{"formula": "Ti3Ru", "sg": "Immm", "case": "+1% biaxial strain in the (001) plane", "xc": "PBEsol", "mean atomic volume [Å³ per atom]": 15.4}
{"formula": "TaMoCuPt", "sg": "Pmmm, orthorhombic", "xc": "r²SCAN", "density of states N(E) averaged over approximately E_F ± 0.2 eV [states/eV per atom]": 0.841, "average Fermi velocity [10⁵ m/s]": 4.073}
{"formula": "PtNi2Al3", "sg": "P4/mmm", "xc": "PBEsol", "basal-plane resistivity due to electron-phonon scattering at 300 K [μΩ·cm]": 10.74, "300 K lattice-scattering resistivity along c [μΩ·cm]": 13.38, "e-ph coupling constant": 0.560, "electronic mean free path at T = 300 K [nm]": 11.91}
{"formula": "AlCu", "sg": "P6/mmm", "case": "+1.2% uniaxial strain along [1-100]", "xc": "HSEsol", "remark": "doubtful: differences from other cells or methods may come from unequal k-meshes, smearings or other settings; without LO-TO splitting", "maximum zone-center phonon frequency (no LO-TO splitting) [cm-1]": 355}
{"formula": "In3BN4", "sg": "P-43m, cubic", "xc": "PET-OMat-S (machine-learned potential)", "shear sound speed (polycrystalline) [km/s]": 3.423, "Debye temperature from elastic constants [K]": 485.1}
{"formula": "Sr2AgCuO4", "sg": "C2/m", "xc": "TASK", "remark": "doubtful", "electron band mass [m_e]": 1.22}
{"formula": "LaHBrI", "sg": "R3m, rhombohedral", "case": "on the lattice of LaFBrI", "xc": "LDA", "computed band gap [eV]": 3.09}
{"formula": "WMo2Ru5", "sg": "Fmm2, orthorhombic", "xc": "BEEF-vdW", "mean atomic volume [Å³ per atom]": 14.7}
{"formula": "Pt2Cu3Ni3", "sg": "Fmmm, orthorhombic", "xc": "MACE-MPA-0 (machine-learned potential)", "formation energy per atom [eV atom⁻¹]": -0.06}
{"formula": "Ge5S2Se2Te", "sg": "R3m", "xc": "PET-MAD-S 1.6 (machine-learned potential)", "C44 [GPa]": 34.08, "ν_H": 0.218, "longitudinal sound velocity v_l (polycrystalline) [km/s]": 3.477, "shear sound speed (polycrystalline) [km/s]": 2.088, "Debye temperature from elastic constants [K]": 240.0}
{"formula": "MgAgSn2", "sg": "P4/mmm, tetragonal", "xc": "PET-OMAD-S (machine-learned potential)", "bulk modulus K [GPa]": 56}
{"formula": "Al2BP2As", "sg": "P3m1, trigonal", "case": "+0.5% biaxial strain in the (0001) plane", "xc": "PET-MAD-S 1.6+D3(BJ) (machine-learned potential)", "mean atomic volume [Å³ per atom]": 18.2}